Q: What does r2SCAN+rVV10 give for Pb2In3Cu3Pt2Hf5 (Cm)?
A: The volume is 20.4 Å³ per atom.